DFT results

[WC] ordered RbLiTe0.5Se0.5 (#74): calculated band gap Eg = 2.15 eV
[r²SCAN+D3(BJ)] ordered Cs0.5KRb0.5AuP (#6), +2% biaxial strain parallel to (001), zero out-of-plane strain: calculated band gap Eg = 1.20 eV
[HSE06] zinc hexafluorostannate (#148), under biaxial strain of -3% in the (0001) plane: calculated band gap Eg = 6.39 eV
[revM06] GaAl3AsSb3 (P3m1), +1.2% uniaxial strain along [0001]: calculated band gap Eg = 1.65 eV
[WC] La4Cu3Zn (#123), P = 8 GPa: calculated band gap Eg = 0.00 eV
[vdW-DF-C09] SrAl2 (I41/amd): calculated band gap Eg = 0.00 eV
[revPBE0] hexagonal barium dichloride: calculated band gap Eg = 6.74 eV
[DD-r²SCANH] ordered Mg0.4Cd0.6Se (#119), under biaxial strain of +0.5% in the (001) plane: calculated band gap Eg = 2.80 eV